DFT results

Bi$_{2}$InLa (Cmcm, No. 63) by DFT-r2SCAN -> formation energy -0.68 eV atom⁻¹